First-principles data

Sr7ZnAl12O24Se2(02-21) slab (R3m, #160); DFT-r2SCAN (remark: may be polar); E_surf 1.30 J/m2
Ca4Al6O12S(110) slab (I-43m, #217); DFT-r2SCAN; E_surf 1.46 J/m2
intermetallic CaCdPb(20-21) slab (P-62m, #189); DFT-r2SCAN; E_surf 0.65 J/m2
Mg3SeS2(010) slab (Cc, #9); r²SCAN+rVV10; E_surf 0.70 J/m2
barium lead copper oxide Ba15PbCu32O32 (I-4m2, #119), (100) surface; DFT-r2SCAN; E_surf 0.68 J/m2
La4Bi2Te (I-42d), (103) surface; DFT-r2SCAN; E_surf 0.75 J/m2
Sc4SbTe3 (P63/mmc), (10-11) surface; DFT-r2SCAN; E_surf 0.74 J/m2
intermetallic Fe2IrGa(111) slab (F-43m, #216); r²SCAN+rVV10; E_surf 2.27 J/m2
BeAl2SiN4(111) slab (I-42m, #121); r²SCAN+rVV10 (remark: may be polar); E_surf 3.47 J/m2
intermetallic Zr2Zn(112) slab (I4/mmm, #139); DFT-r2SCAN; E_surf 1.81 J/m2
intermetallic Nb3Mo(110) slab (Pm-3n, #223); DFT-r2SCAN; E_surf 2.42 J/m2
BiAu3(NO2)4(NO3)16(110) slab (P-1, #2); r²SCAN+rVV10 (remark: perhaps lowered by a distortion); E_surf 0.23 J/m2
LiPbF3 (R3c), (02-21) surface; DFT-r2SCAN; E_surf 0.52 J/m2
Ag2TeO3(100) slab (P21/c, #14); DFT-r2SCAN; E_surf 0.27 J/m2
intermetallic Mg2Ag5Ga3(22-1) slab (C2/c, #15); DFT-r2SCAN; E_surf 0.76 J/m2
Ce2SbTe (P4/mmm), (001) surface; r²SCAN+rVV10; E_surf 0.73 J/m2